Relaxed structures from a DFT study of N on Te's site in BiSbTe3 (P2/m)

They can include metastable forms and reference structures, such as a clean host or a free molecule. Learned potentials proposed many of the starting structures, and made any amorphous part.

A periodic cell (Bi10NSb10Te29, charge -1), relaxed in r2SCAN+rVV10 with forces of up to 0.11 eV/Å left:
50
Lattice="-7.5259 8.6777 0.0044 5.0161 4.3389 10.3884 2.5098 8.6777 -10.3928" pbc="T T T"
Sb 1.696 10.88 -8.305
Bi -2.451 13.07 -8.328
Te 0.202 8.685 -6.682
Te 0.177 13.029 -6.67
Te -3.8 15.255 -6.62
Te -1.205 6.504 -3.77
Te -1.185 10.836 -3.763
Te -1.206 15.197 -3.75
Te 2.473 8.737 -3.705
Te -5.1 13.015 -3.699
Te 2.447 12.977 -3.735
Te -1.248 19.488 -3.716
Sb 1.245 6.51 -2.003
Bi -2.498 8.655 -2.029
Sb -6.301 10.844 -2.016
Sb 1.264 10.817 -1.997
Bi -2.476 13.024 -2.032
Bi 4.99 12.997 -2.023
Bi -2.5 17.294 -1.954
Sb 1.291 15.162 -1.95
Te -0.021 4.41 -0.072
Te -3.813 6.599 0.043
Te 0.019 8.672 -0.023
Te 3.762 10.829 0.039
Te -3.731 10.855 -0.039
Te 0.035 13.026 0.025
Te 3.772 15.212 0.003
Te 0.039 17.308 0.029
Te -0.018 21.634 -0.042
Te -3.788 15.088 0.058
Bi 2.497 8.632 2.035
Sb 6.303 10.848 2.048
Sb -1.242 10.868 2.026
Sb -1.257 15.149 2
Bi 2.277 4.042 2.093
Sb -1.281 6.581 2.055
Bi -5.262 9.026 2.102
Bi 2.572 13.058 2.056
N 1.139 2.193 2.792
Te 5.1 8.638 3.705
Te -2.47 8.739 3.699
Te -2.482 12.942 3.691
Te 1.192 6.438 3.758
Te 1.238 10.843 3.75
Te 1.236 15.199 3.764
Te 3.769 6.512 6.642
Te -0.103 8.665 6.673
Te -0.097 13.015 6.689
Bi 2.45 8.698 8.378
Sb -1.264 10.825 8.4

A periodic cell (Bi10NSb10Te29, charge +1), relaxed in r2SCAN+rVV10:
50
Lattice="-7.5259 8.6777 0.0044 5.0161 4.3389 10.3884 2.5098 8.6777 -10.3928" pbc="T T T"
Bi -2.376 12.995 -8.401
Sb 1.592 10.584 -7.566
Te -0.087 8.482 -6.626
Te 0.131 12.961 -6.582
Te -3.816 15.016 -6.62
N 3.129 10.012 -6.23
Te 2.664 9.116 -4.38
Te -1.222 10.876 -3.785
Te 2.513 13.115 -3.772
Te -1.172 15.169 -3.797
Te -1.255 6.488 -3.748
Te -5.14 12.965 -3.693
Bi -2.396 17.475 -2.37
Sb 1.322 10.939 -2.282
Sb 1.131 6.357 -2.025
Bi -2.475 8.715 -1.98
Sb -6.319 10.785 -2.046
Bi -2.53 12.996 -1.989
Bi 5.099 13.039 -1.999
Sb 1.308 15.205 -1.979
Te 0.065 4.498 -0.138
Te 0.044 12.924 -0.128
Te -0.028 17.363 -0.06
Te -7.476 8.662 0.039
Te -0.009 8.656 0.039
Te -3.775 10.827 0.007
Te 3.794 10.82 -0.045
Te -3.753 15.184 0.042
Te 3.819 15.181 -0.009
Te -3.797 6.608 0.052
Bi 2.625 4.515 1.881
Sb -1.314 10.816 1.924
Sb 6.245 10.798 1.895
Bi 2.443 12.986 1.919
Sb -1.232 6.587 1.976
Bi 2.481 8.764 2.05
Sb -1.167 15.22 2.021
Bi -5.464 8.918 2.666
Te 1.243 6.54 3.723
Te 5.126 8.631 3.676
Te -2.489 8.706 3.685
Te 1.181 10.871 3.746
Te -2.409 13.036 3.653
Te 1.261 15.177 3.723
Te 3.789 6.548 6.623
Te -3.586 10.981 6.557
Te -0.09 8.707 6.696
Te -0.054 13.041 6.696
Bi 2.395 8.71 8.388
Sb -1.215 10.917 8.508

A periodic cell (Bi10NSb10Te29, atomic moments summing to 0.6 μB), relaxed in r2SCAN+rVV10 with forces of up to 0.26 eV/Å left:
50
Lattice="-7.5259 8.6777 0.0044 5.0161 4.3389 10.3884 2.5098 8.6777 -10.3928" pbc="T T T"
Te -4.98 17.346 -10.342
Bi -2.41 13.011 -8.398
Sb 1.643 10.598 -7.654
Te -0.059 8.517 -6.614
Te 0.133 13.012 -6.595
Te -3.82 15.036 -6.607
N 3.182 10.025 -6.355
Te 2.649 9.132 -4.371
Te -1.251 6.497 -3.764
Te -1.21 10.853 -3.783
Te -1.178 15.166 -3.788
Te -5.12 12.976 -3.693
Te 2.497 13.078 -3.721
Bi -2.468 17.449 -2.364
Sb 1.323 10.82 -2.212
Sb 1.205 6.48 -2.096
Bi -2.485 8.701 -2.003
Sb -6.327 10.834 -1.992
Bi -2.508 12.983 -2.004
Bi 5.075 13.038 -1.987
Sb 1.314 15.193 -1.961
Te 0.083 4.545 -0.165
Te 0.021 12.966 -0.063
Te 3.765 6.508 0.008
Te 0.005 8.674 -0.006
Te -3.773 10.816 0.007
Te 3.787 10.807 -0.037
Te 3.821 15.189 0
Te -0.038 17.362 -0.019
Te -3.799 6.603 0.057
Bi 2.592 4.503 1.843
Sb -1.301 10.817 1.944
Bi 2.482 12.994 1.927
Sb -1.256 6.556 2.02
Bi 2.474 8.743 2.05
Sb 6.255 10.777 1.958
Sb -1.153 15.168 1.962
Bi -5.432 8.933 2.581
Te -2.429 13.015 3.632
Te 1.234 6.51 3.732
Te 5.109 8.605 3.673
Te -2.475 8.706 3.709
Te 1.185 10.868 3.744
Te 1.251 15.166 3.715
Te 3.781 6.547 6.648
Te -3.616 10.961 6.582
Te -0.091 8.706 6.715
Te -0.088 13.039 6.715
Bi 2.426 8.736 8.399
Sb -1.234 10.914 8.511

A periodic cell (Bi10NSb10Te29, charge -1), relaxed in r2SCAN+rVV10 with forces of up to 0.19 eV/Å left:
50
Lattice="-7.5259 8.6777 0.0044 5.0161 4.3389 10.3884 2.5098 8.6777 -10.3928" pbc="T T T"
Sb 1.27 10.881 -8.402
Bi -2.488 13.095 -8.381
Te -3.588 15.538 -6.928
Te 0.114 8.71 -6.674
Te 0.09 13.017 -6.692
Te -1.222 6.564 -3.713
Te 2.399 8.687 -3.677
Te 2.365 12.972 -3.685
Te -1.298 10.869 -3.64
Te -5.027 13.053 -3.603
Te -1.392 14.891 -3.475
Bi 5.058 13.054 -2.155
Sb 1.178 6.508 -1.97
Sb 1.221 10.824 -1.951
Bi -2.535 17.27 -1.99
Sb 1.142 15.059 -1.918
Bi -2.722 8.88 -1.813
Sb -5.846 10.73 -1.783
Bi -2.767 12.597 -1.607
N -4.03 10.52 -0.694
Te -3.756 6.452 -0.055
Te 0.021 4.317 0.003
Te 3.753 10.871 0.023
Te 3.776 15.167 0.003
Te -0.014 17.353 0.026
Te 3.768 6.538 0.067
Te -0.035 8.7 0.054
Te 0.014 13.009 0.073
Bi -4.793 9.039 1.429
Sb -1.223 6.5 1.929
Bi 2.578 8.733 1.998
Sb 6.393 10.956 1.962
Bi 2.55 13.108 2.01
Bi 2.46 4.393 2.093
Sb -1.228 15.25 2.055
Sb -1.13 10.884 2.221
Te -2.484 8.664 3.605
Te 1.27 2.121 3.657
Te 1.206 6.47 3.744
Te 5.152 8.729 3.716
Te 1.253 10.852 3.827
Te -2.446 13.026 3.786
Te 1.227 15.257 3.787
Te 3.817 6.475 6.562
Te -3.742 10.763 6.608
Te -0.071 12.957 6.644
Te -0.139 8.588 6.683
Bi 2.583 8.616 8.204
Sb -1.279 10.776 8.292
Te 4.978 4.338 10.334

A periodic cell (Bi10NSb10Te29, charge +1), relaxed in r2SCAN+rVV10 with forces of up to 0.11 eV/Å left:
50
Lattice="-7.5259 8.6777 0.0044 5.0161 4.3389 10.3884 2.5098 8.6777 -10.3928" pbc="T T T"
Sb 1.287 10.813 -8.463
Bi -2.503 13.025 -8.445
Te 0.023 8.634 -6.795
Te 0.104 12.963 -6.784
Te -3.843 15.185 -6.679
Te 3.663 10.825 -6.58
Te -1.15 10.853 -3.886
Te -5.068 13.027 -3.901
Te -1.256 6.518 -3.763
Te 2.401 8.673 -3.725
Te 2.448 13.036 -3.696
Te -1.247 15.09 -3.748
Sb -6.232 10.845 -2.288
Bi -2.48 8.675 -2.172
Bi -2.514 12.952 -2.172
Sb 1.294 6.508 -1.972
Sb 1.219 10.841 -2.032
Bi 5.068 12.943 -2.039
Bi -2.539 17.331 -2.036
Sb 1.24 15.082 -1.944
Te 0.07 8.528 -0.208
Te -3.776 6.575 -0.078
Te -7.461 8.691 -0.062
Te 3.748 10.853 -0.071
Te 0.021 17.402 -0.086
Te 0.069 4.277 -0.019
Te -0.097 12.97 -0.018
Te -3.754 15.148 0.004
Te 3.758 15.145 -0.013
Sb 6.254 10.924 1.831
Sb -1.257 6.41 1.889
Sb -1.428 10.577 1.917
Bi 2.428 8.606 1.95
Bi 2.387 13.015 1.965
Bi 2.606 4.22 2.082
Sb -1.246 15.311 2.074
Bi -5.069 8.661 2.17
N -2.801 11.914 2.525
Te 5.048 8.782 3.631
Te 0.919 10.823 3.625
Te 1.135 6.465 3.658
Te -2.456 8.438 3.74
Te 1.25 15.224 3.719
Te -2.541 13.382 3.907
Te -0.047 12.99 6.54
Te 3.857 6.567 6.621
Te -3.728 10.793 6.566
Te -0.077 8.603 6.721
Sb -1.281 10.762 8.331
Bi 2.49 8.726 8.476

A periodic cell (Bi10NSb10Te29, atomic moments summing to 0.5 μB), relaxed in r2SCAN+rVV10 with forces of up to 0.20 eV/Å left:
50
Lattice="-7.5259 8.6777 0.0044 5.0161 4.3389 10.3884 2.5098 8.6777 -10.3928" pbc="T T T"
Sb 1.588 10.923 -8.591
Bi -2.438 13.112 -8.447
Te 0.2 8.713 -6.802
Te 0.124 13.048 -6.764
Te -3.684 15.373 -6.836
Te -1.187 10.855 -3.876
Te -1.163 6.574 -3.807
Te -1.206 15.128 -3.751
Te 2.496 8.767 -3.747
Te 2.374 13.012 -3.748
Te -5.074 13.13 -3.671
Sb 1.387 6.602 -2.073
Bi -2.431 8.686 -2.146
Bi 5.068 12.947 -2.102
Bi -2.485 13.005 -2.143
Sb 1.247 10.862 -1.995
Sb 1.339 15.125 -1.997
Bi -2.427 17.367 -2.045
Sb -6.117 10.96 -1.233
Te -0.132 20.993 -0.167
Te -3.766 6.601 -0.054
Te 3.86 15.152 -0.089
Te -0.011 8.757 0.009
Te 3.736 10.843 -0.048
Te 0.031 13.041 -0.006
Te -3.708 15.199 -0.029
Te 0.015 17.334 -0.031
Te 0.055 4.57 0.056
N 0.61 1.141 0.439
Bi -4.911 9.141 1.844
Bi 2.504 8.682 1.932
Bi 2.64 4.348 2.037
Bi 2.563 13.097 1.985
Sb -1.187 15.244 2.012
Sb -1.295 6.609 2.103
Sb -1.209 10.892 2.117
Sb 6.249 10.735 2.155
Te 1.259 6.505 3.712
Te 1.218 10.901 3.734
Te 1.267 15.259 3.742
Te 1.265 2.281 3.809
Te 4.988 8.518 3.79
Te -2.426 8.729 3.783
Te -2.383 13.065 3.778
Te 0.14 8.48 6.546
Te -3.635 10.784 6.531
Te -0.061 13.09 6.782
Te 4.275 6.488 7.083
Sb -1.064 10.736 8.145
Bi 2.6 8.704 8.384

A periodic cell (Bi10NSb10Te29, charge -1), relaxed in r2SCAN+rVV10 with forces of up to 0.16 eV/Å left:
50
Lattice="-7.5259 8.6777 0.0044 5.0161 4.3389 10.3884 2.5098 8.6777 -10.3928" pbc="T T T"
Bi -2.543 13.009 -8.386
Sb 1.275 10.874 -8.318
Te 3.744 10.782 -6.713
Te 0.134 12.958 -6.701
Te -3.782 15.263 -6.731
Te 0.058 8.66 -6.633
Te -1.175 6.459 -3.775
Te -1.176 10.851 -3.773
Te -1.131 15.23 -3.777
Te 2.436 8.684 -3.675
Te -5.087 13.029 -3.663
Te 2.505 13.001 -3.65
Bi -2.465 8.653 -2.081
Bi -2.522 13.047 -2.106
Sb 1.271 6.381 -2.017
Sb 1.266 10.802 -1.975
Bi 5.012 12.981 -2.045
Sb 1.286 15.31 -1.972
Bi -2.464 17.373 -2.043
Sb -6.373 10.406 -1.601
N -6.808 8.7 -0.429
Te 0.004 4.302 0.034
Te -3.653 6.471 -0.001
Te 0.004 8.686 0.048
Te 3.753 10.822 0
Te -3.67 10.898 -0.026
Te 0.002 13.013 0.04
Te -3.735 15.185 -0.005
Te 3.758 15.189 0.021
Te 0.006 17.381 0.02
Bi -5.286 8.688 1.536
Sb -1.22 15.149 1.915
Bi 2.47 4.371 2.027
Sb -1.243 6.572 1.992
Bi 2.456 8.687 2.032
Sb -1.285 10.842 1.994
Bi 2.45 13.009 2.035
Sb 6.262 10.868 2.09
Te -2.657 8.671 3.518
Te 5.169 8.736 3.645
Te -2.419 13.028 3.685
Te 1.246 6.519 3.809
Te 1.206 10.828 3.793
Te 1.209 15.201 3.762
Te 3.856 6.412 6.663
Te -0.115 8.719 6.738
Te -3.642 10.895 6.708
Te -0.046 13.028 6.706
Bi 2.475 8.588 8.258
Sb -1.332 11.327 8.798

A periodic cell (Bi10NSb10Te29, charge +1), relaxed in r2SCAN+rVV10 with forces of up to 0.13 eV/Å left:
50
Lattice="-7.5259 8.6777 0.0044 5.0161 4.3389 10.3884 2.5098 8.6777 -10.3928" pbc="T T T"
Bi -2.481 12.939 -8.389
Sb 1.23 10.78 -8.259
Te 0.135 12.887 -6.676
Te 0.01 8.629 -6.557
Te 3.715 10.863 -6.518
Te -3.77 15.12 -6.531
Te -1.311 6.516 -3.708
Te 2.403 8.705 -3.657
Te -1.237 10.845 -3.709
Te -1.178 15.119 -3.712
Te -5.12 13.142 -3.646
Te 2.671 13.002 -3.54
Sb 1.21 6.529 -1.977
Bi -2.596 8.701 -2.002
Sb 1.358 10.888 -1.987
Bi -2.528 12.983 -2.023
Sb 1.326 15.096 -1.994
Bi -2.512 17.31 -1.996
Sb -6.37 10.968 -1.834
Te -0.08 4.318 0.045
Te -3.861 6.516 0.013
Te 3.702 6.523 0.028
Te -3.896 10.833 0.024
Te 3.813 10.892 -0.022
Te -0.026 17.371 0.025
Te -0.1 8.702 0.061
Te -0.05 12.993 0.101
Te 3.788 15.131 0.068
Bi 2.496 8.776 1.923
Sb -1.23 6.556 1.967
Sb -1.257 10.924 2.006
Sb -1.238 15.16 1.983
Bi 2.405 4.364 2.067
Sb 6.333 10.892 2.134
Bi 2.48 13.019 2.055
Bi -5.027 8.674 2.187
Te 5.126 8.789 3.644
Te 1.149 6.578 3.713
Te -2.493 8.617 3.737
Te -2.502 13.067 3.694
Te 1.107 10.866 3.798
Te 1.166 15.15 3.795
Te 3.811 6.717 6.506
Te -3.698 10.697 6.523
Te -0.132 8.539 6.699
Te -0.42 13.029 6.821
Bi 3.312 4.362 8.225
Bi 2.418 8.669 8.381
Sb -1.35 10.759 8.482
N -1.798 13.055 8.513

A periodic cell (Bi20NSb20Te59, charge -1), relaxed in r2SCAN+rVV10:
100
Lattice="10.0357 4.3389 -10.3972 -2.5098 13.0166 10.3928 12.5419 4.3389 10.384" pbc="T T T"
N 11.182 6.508 -7.605
Te 7.695 4.354 -6.692
Te 6.364 6.522 -3.765
Te 10.003 4.379 -3.706
Te 13.846 6.526 -3.746
Te 10.004 8.642 -3.685
Bi 5.038 4.351 -2.057
Sb 8.789 6.506 -1.993
Sb 16.303 6.513 -2.013
Bi 12.573 8.709 -2.015
Sb 8.762 10.842 -2.004
Te 3.784 2.172 -0.068
Te 7.52 4.335 -0.014
Te 3.713 6.42 0.016
Te 11.296 6.516 0.017
Te 7.519 8.653 0.023
Te 15.086 8.696 0.032
Te 11.291 10.872 0.041
Te 7.532 12.99 -0.011
Bi 10.015 4.342 2.016
Sb 6.226 6.455 1.99
Sb 13.829 6.519 1.996
Bi 2.483 8.6 2.026
Bi 10.014 8.679 2.049
Bi 17.636 8.708 2.033
Sb 6.286 10.823 1.994
Sb 21.786 10.847 2.044
Sb 13.828 10.869 1.991
Bi 17.625 13.01 2.036
Bi 10.018 13.089 2.03
Sb 6.286 15.189 2.042
Sb 13.767 15.242 2.004
Bi 2.275 4.023 2.076
Bi 9.804 17.676 2.072
Te 5.002 4.285 3.68
Te 8.684 6.497 3.745
Te 16.267 6.524 3.741
Te 5.061 8.651 3.682
Te 12.62 8.693 3.687
Te 8.712 10.87 3.749
Te 5.086 13.007 3.695
Te 20.233 13.014 3.684
Te 12.606 13.063 3.684
Te 16.243 15.193 3.731
Te 12.542 17.422 3.681
Te 1.162 6.425 3.755
Te 16.281 10.865 3.75
Te 8.699 15.275 3.761
Te 11.335 6.505 6.593
Te 3.822 10.828 6.63
Te 11.356 10.862 6.604
Te 3.839 15.185 6.611
Te 11.36 15.208 6.626
Te 7.423 4.351 6.689
Te 3.816 6.537 6.679
Te -0.049 8.644 6.699
Te 7.428 8.671 6.685
Te 14.991 8.682 6.66
Te 7.462 13.024 6.679
Te 15.007 13.035 6.678
Te 18.873 15.153 6.652
Te 14.985 17.36 6.688
Bi 10.007 4.346 8.33
Sb 13.777 6.507 8.339
Bi 10.015 8.681 8.318
Bi 2.519 13.013 8.337
Bi 10.053 13.025 8.34
Bi 2.507 8.71 8.419
Sb -1.255 10.83 8.39
Sb 6.259 10.867 8.39
Sb 13.794 10.857 8.372
Bi 17.555 12.973 8.403
Sb 6.262 15.197 8.371
Sb 13.789 15.18 8.389
Bi 17.571 17.344 8.355
Bi 10.052 17.372 8.373
Sb 6.289 6.532 8.46
Te 12.524 8.721 10.295
Te 8.82 6.521 10.365
Te 5.039 8.712 10.419
Te 1.207 10.937 10.429
Te 8.779 10.853 10.366
Te 5.021 13.034 10.359
Te 12.544 13.02 10.36
Te 8.777 15.187 10.38
Te 16.294 15.157 10.4
Te 12.552 17.359 10.395
Te 16.299 19.526 10.379
Sb 11.298 10.84 12.414
Bi 7.503 13.016 12.409
Sb 3.748 15.193 12.414
Sb 11.301 15.183 12.376
Bi 15.041 17.344 12.421
Te 10.093 13.02 14.078
Te 6.192 15.188 14.14
Te 13.731 15.158 14.128
Te 10.097 17.355 14.07
Te 8.836 15.162 17.019
Te 12.472 17.328 17.054
Te 10.015 17.307 20.699

A periodic cell (Bi10NSb10Te29, charge -1), relaxed in HSE06:
50
Lattice="-7.5259 8.6777 0.0044 5.0161 4.3389 10.3884 2.5098 8.6777 -10.3928" pbc="T T T"
Sb 1.712 10.891 -8.332
Bi -2.45 13.076 -8.339
Te 0.208 8.679 -6.725
Te 0.179 13.047 -6.701
Te -3.81 15.256 -6.661
Te -1.202 6.498 -3.726
Te 2.455 8.714 -3.654
Te -1.184 10.837 -3.722
Te -5.097 13.015 -3.67
Te 2.434 12.998 -3.686
Te -1.205 15.19 -3.708
Te -1.219 19.482 -3.659
Sb 1.242 6.498 -1.99
Bi -2.493 8.648 -2.015
Sb -6.297 10.843 -2.021
Sb 1.266 10.809 -1.998
Bi -2.476 13.024 -2.017
Bi 4.982 12.991 -2.021
Sb 1.288 15.171 -1.928
Bi -2.498 17.29 -1.947
Te -0.017 4.415 -0.08
Te -3.817 6.595 0.041
Te 0.023 8.667 -0.03
Te -3.732 10.845 -0.03
Te 3.761 10.831 0.034
Te 0.036 13.031 0.022
Te 3.762 15.211 -0.005
Te 0.039 17.302 0.022
Te -0.014 21.631 -0.039
Te -3.785 15.09 0.058
Bi 2.495 8.634 2.021
Sb -1.237 10.87 2.038
Bi 2.568 13.06 2.043
Sb -1.251 15.154 1.993
Bi 2.264 4.045 2.062
Sb -1.285 6.586 2.058
Bi -5.277 9.034 2.072
Sb 6.301 10.848 2.051
N 1.133 2.201 2.746
Te 1.173 6.446 3.723
Te 5.097 8.636 3.673
Te -2.464 8.737 3.669
Te 1.239 10.848 3.716
Te -2.474 12.94 3.652
Te 1.237 15.204 3.724
Te 3.774 6.511 6.682
Te -0.096 8.668 6.711
Te -0.096 13.011 6.726
Bi 2.445 8.695 8.393
Sb -1.249 10.818 8.408

A periodic cell (Bi10NSb10Te29, net moment 1 μB), relaxed in HSE06:
50
Lattice="-7.5259 8.6777 0.0044 5.0161 4.3389 10.3884 2.5098 8.6777 -10.3928" pbc="T T T"
Sb 1.719 10.886 -8.333
Bi -2.462 13.079 -8.328
Te 0.207 8.67 -6.716
Te 0.183 13.058 -6.693
Te -3.818 15.247 -6.655
Te -1.201 6.502 -3.757
Te -1.178 10.845 -3.752
Te 2.464 8.719 -3.672
Te -5.096 13.014 -3.676
Te 2.433 12.986 -3.719
Te -1.207 15.197 -3.737
Te -1.21 19.483 -3.681
Sb 1.247 6.507 -1.993
Bi -2.493 8.641 -2.047
Sb 1.26 10.8 -2.007
Sb -6.292 10.85 -2.03
Bi -2.465 13.028 -2.047
Bi 4.994 13.004 -2.042
Sb 1.289 15.154 -1.96
Bi -2.483 17.294 -1.965
Te -0.028 4.407 -0.091
Te -3.805 6.594 0.044
Te 0.023 8.674 -0.039
Te 3.756 10.827 0.023
Te -3.73 10.851 -0.046
Te 0.034 13.019 0.022
Te 3.749 15.199 -0.032
Te 0.035 17.304 0.022
Te -0.028 21.613 -0.049
Te -3.785 15.097 0.052
Bi 2.261 4.044 2.041
Bi 2.493 8.634 2.029
Sb 6.299 10.847 2.043
Bi 2.575 13.068 2.042
Sb -1.251 15.155 2.004
Sb -1.282 6.601 2.082
Bi -5.276 9.025 2.055
Sb -1.234 10.886 2.057
N 1.141 2.194 2.729
Te 1.171 6.437 3.738
Te 5.093 8.625 3.674
Te -2.47 8.741 3.688
Te 1.232 10.842 3.728
Te -2.486 12.942 3.667
Te 1.241 15.197 3.738
Te 3.777 6.52 6.652
Te -0.095 8.656 6.687
Te -0.099 13.012 6.708
Bi 2.463 8.693 8.356
Sb -1.252 10.81 8.395

A periodic cell (Bi10NSb10Te29, charge +1), relaxed in HSE06:
50
Lattice="-7.5259 8.6777 0.0044 5.0161 4.3389 10.3884 2.5098 8.6777 -10.3928" pbc="T T T"
Bi -2.355 12.986 -8.394
Bi -2.984 17.587 -7.714
Sb 1.574 10.579 -7.553
Te -0.088 8.474 -6.648
Te 0.132 12.922 -6.57
Te -3.822 15.022 -6.641
N 3.117 10.016 -6.257
Te 2.679 9.167 -4.412
Te -1.217 10.88 -3.753
Te -1.159 15.176 -3.771
Te -1.267 6.474 -3.732
Te -5.143 12.944 -3.679
Te 2.502 13.147 -3.734
Bi -2.379 17.479 -2.382
Sb 1.312 10.98 -2.304
Sb -6.32 10.773 -2.078
Sb 1.105 6.304 -2.039
Bi -2.474 8.711 -1.965
Bi -2.53 12.985 -1.955
Bi 5.11 13.034 -1.97
Sb 1.297 15.223 -1.991
Te 0.074 4.5 -0.139
Te 0.059 12.896 -0.149
Te -0.043 17.377 -0.062
Te -3.784 6.584 0.027
Te -7.469 8.635 0.021
Te -3.748 10.841 0.004
Te 3.804 10.827 -0.02
Te 3.795 15.177 -0.015
Te 3.761 6.491 0.053
Te -0.032 8.64 0.077
Bi 2.639 4.545 1.892
Sb -1.316 10.82 1.91
Sb 6.232 10.796 1.863
Bi 2.452 12.989 1.913
Sb -1.219 6.629 1.96
Sb -1.178 15.226 2.034
Bi 2.487 8.777 2.054
Te 5.128 8.628 3.645
Te -2.399 13.044 3.63
Te 1.234 6.556 3.687
Te -2.488 8.724 3.651
Te 1.193 10.883 3.717
Te 1.248 15.185 3.688
Te -3.561 10.988 6.609
Te 3.795 6.518 6.656
Te -0.089 8.688 6.717
Te -0.054 13.031 6.72
Bi 2.389 8.704 8.395
Sb -1.208 10.918 8.539

A periodic cell (Bi10NSb10Te29, net moment 1 μB), relaxed in HSE06 with forces of up to 0.11 eV/Å left:
50
Lattice="-7.5259 8.6777 0.0044 5.0161 4.3389 10.3884 2.5098 8.6777 -10.3928" pbc="T T T"
Te -4.977 17.313 -10.37
Bi -2.4 13.02 -8.363
Sb 1.578 10.588 -7.735
Te -0.053 8.518 -6.635
N 3.175 10.069 -6.551
Te 0.146 12.984 -6.591
Te -3.844 15.039 -6.628
Te 2.72 9.282 -4.412
Te -1.19 15.181 -3.774
Te -1.256 6.478 -3.718
Te -1.192 10.861 -3.745
Te -5.136 12.946 -3.665
Te 2.462 13.121 -3.693
Bi -2.474 17.468 -2.383
Sb 1.35 10.837 -2.284
Sb 1.117 6.321 -2.004
Bi -2.467 8.7 -1.961
Sb -6.315 10.793 -2.045
Bi -2.501 12.978 -1.961
Bi 5.066 13.041 -1.975
Sb 1.286 15.201 -1.965
Te 0.07 4.471 -0.143
Te -3.782 6.579 0.034
Te -0.012 8.66 0.043
Te -3.746 10.832 0.012
Te 3.791 10.824 -0.011
Te 0.02 12.982 -0.048
Te 3.773 15.184 -0.028
Te -0.042 17.379 -0.001
Te 3.757 6.481 0.054
Bi 2.642 4.529 1.896
Sb -1.297 10.821 1.925
Sb 6.235 10.751 1.919
Bi 2.492 12.994 1.946
Sb -1.241 6.622 2.034
Sb -1.146 15.18 1.963
Bi 2.497 8.765 2.054
Bi -5.49 8.906 2.528
Te -2.394 13.028 3.628
Te 1.237 6.546 3.706
Te 5.118 8.623 3.655
Te -2.453 8.722 3.676
Te 1.2 10.884 3.725
Te 1.242 15.182 3.697
Te -3.576 10.963 6.639
Te 3.795 6.517 6.669
Te -0.101 8.681 6.734
Te -0.067 13.015 6.738
Bi 2.388 8.713 8.411
Sb -1.212 10.908 8.54

A periodic cell (Bi10NSb10Te29, charge -1), relaxed in DD-RSH-CAM:
50
Lattice="-7.5259 8.6777 0.0044 5.0161 4.3389 10.3884 2.5098 8.6777 -10.3928" pbc="T T T"
Sb 1.715 10.888 -8.321
Bi -2.447 13.075 -8.328
Te 0.214 8.685 -6.701
Te 0.185 13.035 -6.676
Te -3.801 15.257 -6.631
Te -1.206 6.499 -3.758
Te -1.189 10.838 -3.752
Te 2.454 8.716 -3.678
Te -5.099 13.02 -3.696
Te 2.433 12.998 -3.713
Te -1.206 15.192 -3.739
Te -1.225 19.482 -3.685
Sb 1.242 6.501 -1.998
Bi -2.497 8.649 -2.029
Sb -6.299 10.846 -2.025
Sb 1.265 10.813 -2.004
Bi -2.48 13.024 -2.03
Bi 4.983 12.994 -2.03
Bi -2.5 17.29 -1.958
Sb 1.289 15.172 -1.939
Te -0.019 4.413 -0.08
Te -3.82 6.601 0.044
Te 0.021 8.668 -0.028
Te -3.733 10.847 -0.033
Te 3.763 10.831 0.036
Te 0.036 13.028 0.024
Te 3.766 15.213 -0.003
Te 0.039 17.303 0.025
Te -0.014 21.634 -0.041
Te -3.788 15.085 0.06
Bi 2.498 8.632 2.034
Sb -1.238 10.867 2.039
Sb -1.253 15.152 2
Bi 2.265 4.039 2.081
Sb -1.282 6.582 2.061
Bi -5.274 9.035 2.092
Sb 6.305 10.848 2.054
Bi 2.572 13.061 2.056
N 1.136 2.199 2.766
Te 5.101 8.635 3.698
Te -2.467 8.734 3.693
Te 1.243 10.846 3.744
Te -2.477 12.938 3.676
Te 1.181 6.442 3.755
Te 1.24 15.203 3.754
Te 3.767 6.511 6.651
Te -0.101 8.67 6.683
Te -0.1 13.013 6.7
Bi 2.444 8.695 8.38
Sb -1.251 10.821 8.403

A periodic cell (Bi10NSb10Te29, net moment 1 μB), relaxed in DD-RSH-CAM with forces of up to 0.11 eV/Å left:
50
Lattice="-7.5259 8.6777 0.0044 5.0161 4.3389 10.3884 2.5098 8.6777 -10.3928" pbc="T T T"
Sb 1.722 10.885 -8.323
Bi -2.461 13.077 -8.319
Te 0.212 8.678 -6.693
Te 0.183 13.043 -6.668
Te -3.807 15.25 -6.628
Te -1.206 6.504 -3.789
Te -1.184 10.846 -3.783
Te -1.211 15.196 -3.769
Te 2.463 8.719 -3.695
Te -5.095 13.019 -3.703
Te 2.436 12.987 -3.745
Bi -2.494 8.643 -2.056
Bi -2.468 13.025 -2.056
Sb 1.244 6.508 -1.999
Sb 1.257 10.804 -2.012
Sb -6.295 10.854 -2.033
Bi 4.995 13.005 -2.049
Sb 1.288 15.156 -1.967
Bi -2.485 17.296 -1.974
Te -0.03 4.403 -0.09
Te -3.81 6.599 0.048
Te 0.022 8.674 -0.038
Te 3.758 10.828 0.025
Te -3.731 10.851 -0.047
Te 0.033 13.018 0.022
Te 3.754 15.201 -0.032
Te 0.034 17.306 0.024
Te -0.029 21.618 -0.049
Te -3.788 15.092 0.055
Bi 2.493 8.634 2.038
Sb 6.302 10.844 2.047
Sb -1.249 15.152 2.01
Bi 2.261 4.04 2.057
Sb -1.278 6.596 2.086
Bi -5.274 9.027 2.071
Sb -1.233 10.883 2.058
Bi 2.577 13.067 2.052
N 1.144 2.193 2.754
Te 5.092 8.623 3.699
Te -2.479 8.739 3.71
Te -2.494 12.941 3.689
Te 1.185 6.434 3.767
Te 1.239 10.841 3.759
Te 1.246 15.196 3.768
Te 3.769 6.519 6.62
Te -0.095 8.658 6.659
Te -3.724 10.807 6.683
Te -0.101 13.016 6.681
Bi 2.463 8.695 8.347
Sb -1.253 10.812 8.39
